Calculated properties

MnPtSe2S2 in P2/m, #10, m/n superlattice, m = 4, n = 4 / rev-vdW-DF2 / largest spin moment on one atom: 2.813 μB
Rb2MnBr4 in I4/mmm, #139 / HSE06 hybrid DFT (remark: not the ground state) / largest spin moment on one atom: 4.642 μB
MnSeS in P3m1, 3 + 3 superlattice / HSE06 hybrid DFT / largest spin moment on one atom: 3.623 μB
U2SOTe2 in P-4m2, #115, m/n superlattice, m = 1, n = 1 / HSE06 hybrid DFT / largest spin moment on one atom: 2.040 μB